Within rev-vdW-DF2, an adlayer of atomic F on Al-terminated Al3Ta(110) (1.4 nm² cell) (remark: the surface itself rearranges) is found to have a work function for an areal density of 10.8 adsorbates per nm² of 4.76 eV and a mean Bader charge per adsorbate at 10.8 per nm² of -0.94 e.
Within rev-vdW-DF2, an adlayer of iPr-amd on Al/Co-terminated CoAl(110) (1.6 nm² cell, iPr-amd: N,N'-diisopropylacetamidinate) (remark: a forced packing, past saturation) is found to have a work function for an areal density of 2.5 adsorbates per nm² of 3.36 eV and a mean Bader charge per adsorbate at 2.5 per nm² of -0.66 e.